Computed values

Within GGA-PBEsol, Ba$_{2}$PbSr$_{2}$Te$_{5}$ (Amm2, orthorhombic) is found to have an energy of mixing ΔE$_{mix}$ (reference states: Sr$_{4}$PbTe$_{5}$ and Ba$_{4}$PbTe$_{5}$, both in space group I4/mmm) of 15.04 meV/atom and a hole effective mass (harmonic mean over directions) of 0.400 m0. Within GGA-PBEsol, a (100)-oriented surface of AuPtW (P4/nmm, tetragonal) (9.7 Å thick film) is found to have a density of states within about 0.2 eV of the Fermi energy of 0.578 states/eV per atom. Within HSE, Al$_{2}$GaN$_{2}$P (P3m1, trigonal) is found to have a density of states within about 0.2 eV of the Fermi energy of 0.043 states/eV per atom. A (11$\bar{2}$0)-oriented surface of AlMg$_{2}$Pd$_{4}$Y (R$\bar{3}$m, rhombohedral) (4.5 Å thick film) was studied in HISS, where its work function equals 3.6 eV. Co$_{2}$P$_{2}$Ti (P$\bar{3}$m1, trigonal) was studied in HSE, where its calculated band gap equals 0.0 eV. Within r²SCAN, a (11$\bar{2}$0)-oriented surface of Co$_{3}$PtRh (R3m, rhombohedral) (5.2 Å thick film) is found to have an E$_{surf}$ of 2.2 J/m^2. CoCu$_{3}$Ni (Cm, monoclinic) was studied in HSE, where its density of states within about 0.4 eV of the Fermi energy equals 0.287 states/eV per atom, its spin polarization ratio near the Fermi energy equals -21.76 % and its largest local spin magnetic moment μ$_{spin}$ equals 2.150 Bohr magnetons. Within r²SCAN, CoCu$_{2}$O$_{2}$Se$_{2}$Sr$_{2}$ (I4/mmm, tetragonal) is found to have a total magnetic moment per atom of 0.3 μB per atom. C$_{5}$MoSi$_{2}$Ti$_{2}$ (R3m, rhombohedral) was studied in mBEEF, where its density of states within about 0.4 eV of the Fermi energy equals 0.323 states/eV per atom. A neutral Ca-on-Sn antisite in Ca3Ni4Sn4 (I-43m) (33-atom cell, from the pure elements) was studied in PET-OMat-S (machine-learned potential), where its defect formation enthalpy ΔH$_{f}$ equals 1.3 eV. La$_{\mathrm{Y}}$ in ordered YSc$_{0.5}$Al$_{0.5}$N$_{2}$ (C2/m, monoclinic) (1 out of 8) was studied in HSE (remark: doubtful: the cells may differ in a second way, such as a distortion that only some of them made, so their differences needn't come from the stated change), where its calculated max. energy gap near E$_{F}$ equals 1.570 eV and its calculated HOMO-LUMO energy gap ΔE$_{HL}$ equals 1.570 eV. Within GGA-PBEsol, a (110)-oriented surface of K$_{2}$Li$_{2}$SnTe$_{4}$ (Fmm2, orthorhombic) (13.0 Å thick film) is found to have an average nearest-neighbour interatomic distance of 2.917 Å, a slab thickness between the outermost nuclei of 11.96 Å and a shortest interatomic contact of 2.690 Å. A neutral Mo-on-Nb antisite (site 2 of 3) in Nb3W3Mo (Cm) (28-atom cell, from the pure elements) was studied in GGA-PBEsol, where its defect formation enthalpy ΔH$_{f}$ equals -0.1 eV. Hf9TiIn2 (P4/mmm) was studied in HSE, where its density of states within about 0.4 eV of the Fermi energy equals 0.800 states/eV per atom. gamma-MoNi$_{3}$ was studied in GGA-PBEsol, where its density of states within about 0.2 eV of the Fermi energy equals 0.798 states/eV per atom. Within OFR2, Hf substituting for Y in YSc2Al (P4/mmm) (1 in 8) (remark: doubtful: it includes the strain energy of another functional's geometry) is found to have a ΔE$_{sub}$ of 0.1 eV. Os$_{\mathrm{Ru}}$ in RuV$_{2}$ (I4/mmm, tetragonal) (1 out of 9) was studied in r2SCAN+rVV10, where its density of states within about 0.4 eV of the Fermi energy equals 0.733 states/eV per atom. Within GGA-PBEsol, a (11$\bar{2}$0)-oriented surface of ordered Mg$_{1.5}$Zn$_{1.5}$La (R3m, rhombohedral) (12.5 Å thick film) is found to have an E$_{surf}$ of 1.0 J/m^2. A (100)-oriented surface of Al$_{2}$Ga$_{3}$InN$_{6}$ (C2, monoclinic) (4.8 Å thick film) was studied in PET-OMAD-S (machine-learned potential), where its E$_{surf}$ equals 2.1 J/m^2. Within GGA-PBEsol, Al$_{4}$FeY (Pmma, orthorhombic) is found to have a density of states within about 0.4 eV of the Fermi energy of 0.511 states/eV per atom. Within HSE, neutral V$_{\mathrm{Ga}}$ (5-fold site) in Ba$_{2}$Ga$_{3}$GeZn$_{4}$ (C222, orthorhombic) (30-atom host supercell, chemical potentials taken from the elemental phases) (remark: doubtful: it includes the strain energy of another functional's geometry) is found to have a defect formation enthalpy ΔH$_{f}$ of 1.5 eV. Within r2SCAN+SOC, neutral V$_{\mathrm{Cd}}$ in CdLaPd (P31m, trigonal) (27 atoms/cell) is found to have a density of states within about 0.4 eV of the Fermi energy of 0.699 states/eV per atom. Cs$_{2}$O$_{3}$Sn$_{2}$ (R$\bar{3}$m, rhombohedral) was studied in GGA-PBEsol, where its incompressibility equals 25 GPa. CoNi$_{2}$ (P$\bar{3}$m1, trigonal) was studied in PBEsol+SOC, where its density of states within about 0.2 eV of the Fermi energy equals 1.200 states/eV per atom, its largest local spin magnetic moment μ$_{spin}$ equals 1.674 Bohr magnetons and its maximum on-site orbital magnetic moment (absolute value) equals 0.072 Bohr magnetons.